DFT results

orthorhombic ordered Mg7Si0.5Ge0.5N6 [I222, orthorhombic]
functional: PET-OMAD-S (machine-learned potential)
mean atomic volume: 11.6 Å^3/atom

TiMoCoAl5 [P4/mmm], Sc substituting for Mo, 1 in 4
functional: MACE-MPA-0 (machine-learned potential)
substitution energy: -0.64 eV

RuCoNiAl [F-43m]
functional: r2SCAN
D(E) averaged from about 0.2 eV below to about 0.2 eV above E_F: 0.701 states/eV per atom
average band velocity magnitude at E_F: 2.501 10⁵ m/s
spin polarisation of the electronic states near the Fermi level: -38.76 %
largest local spin magnetic moment μ_spin: 1.531 μ_B

orthorhombic ordered Hf0.75Zr0.25Al3 [Amm2, orthorhombic]
functional: PBE
remark: doubtful: it relaxed to a cell whose proportions differ from the given one's by over 8%
calculated bandgap: 0.00 eV

(010) orthorhombic Mo2W surface [Fmmm, orthorhombic], 8.9 Å thin film
functional: EAM (force field)
surface energy: 2.31 J/m^2

orthorhombic AlGaInAs3 [Imm2, orthorhombic]
functional: PBE+D3
remark: doubtful: the gap is so narrow that the bands may be inverted
directionally averaged hole effective mass (harmonic mean): 0.059 m0

rhombohedral InNaO2 [R-3m, rhombohedral], Pb_Na defect, dopant: Pb, 14.3%
functional: PBEsol
a: 3.283 Å
unit cell dimension c: 16.75 Å
average distance from the dopant site to its 6 nearest neighbors: 2.512 Å
volume change per atom: 4.965 %

Cu2InAlO4 [C2/m], (010) surface, 7.6 Å film
functional: MACE-MPA-0+D3(BJ) (machine-learned potential)
surface energy: 1.11 J/m^2

TiO2(B) [C2/m], (001) surface, 6.3 Å film
functional: PBEsol
surface energy: 0.54 J/m^2
observed: TiO2 (rutile, P42/mnm): mean surface energy 2.2 J/m² (anhydrous surface)

(10-11) hexagonal VTa2N3 surface [P-62m, hexagonal], 4.8 Å thin film
functional: PBEsol
mean nearest-neighbour distance: 1.948 Å
distance between the top and bottom atomic planes of the slab: 4.034 Å
shortest interatomic distance d_min: 1.895 Å

orthorhombic Ni3CoSi8 [Cmmm, orthorhombic], neutral V_Si defect (next to 2 Co, 2 Ni and 6 Si), 24-site supercell, all Δμ = 0 relative to the elemental phases
functional: PET-OMat-S (machine-learned potential)
energy of formation: 1.61 eV

IrPt [Pmmn], (010) surface, 9.6 Å film
functional: PBEsol
work function: 5.70 eV

monoclinic Sn2HfS5Se [Cm, monoclinic], 2D form, 2-layer slab
functional: PBE+D3(BJ)
remark: doubtful
ionization potential (IP): 6.23 eV

orthorhombic Ru3NiGeSi [Pmn21, orthorhombic]
functional: MACE-MPA-0 (machine-learned potential)
arithmetic mean of the Voigt and Reuss shear moduli: 75.72 GPa
Hill-averaged Young's modulus: 205.3 GPa
maximum phonon frequency at Γ (simulation cell): 313.0 cm-1
excess enthalpy over a mechanical mixture of Pmn21 Ni4GeSi and Pmn21 Ru4GeSi: 6.738 meV atom⁻¹

AsSbSe2Te [R3m], sheet, 2 layers
functional: PBE+D3(BJ)
calculated smallest direct gap: 0.476 eV

monoclinic PTeAsSe2 [Cm, monoclinic], 2D form, number of layers: 1
functional: PBE+D3(BJ)
cleavage energy E_cl: 0.51 J/m^2